| Crystal | Case | Functional | Remark | Uncorrected E_add(H) relative to the stoichiometric interface and H2 at 0 K [eV per H added] |
|---|---|---|---|---|
| slab of Pca2_1 Hf0.5Zr0.5O2(111) in contact on both sides with the (111) surface of short-circuited rhodium electrodes | 6 cation planes thick, ordered alloy, fcc Rh strained to fit the film, abrupt single-domain model, polarization counted from cubic fluorite, with 1/2 H added for each outermost cation at its top interface, polarized toward the top interface | LDA on r2SCAN+rVV10 geometries | not checked against measurements; includes any change in the interface's reconstruction | -0.78 |
| orthorhombic (Pca2_1) ZrO2(001) ferroelectric capacitor with Mo(110) electrodes at zero bias | 8 cation planes thick, bcc Mo strained to fit the film, abrupt single-domain model, polarization counted from cubic fluorite, with 1/2 H added for each outermost cation at its top interface, polarized away from the top interface | RPBE on r2SCAN+rVV10 geometries | not checked against measurements; includes any change in the interface's reconstruction | -0.18 |
| RuAl/Hf0.5Zr0.5O2/RuAl capacitor (polar Pca2_1 (001) film, (110) electrodes, short-circuited) | 8 cation planes thick, ordered alloy, CsCl-type RuAl strained to fit the film, abrupt single-domain model, polarization counted from cubic fluorite, with 1/2 H added for each outermost cation at its top interface, polarized away from the top interface | r2SCAN+rVV10 | not checked against measurements; includes any change in the interface's reconstruction | -0.67 |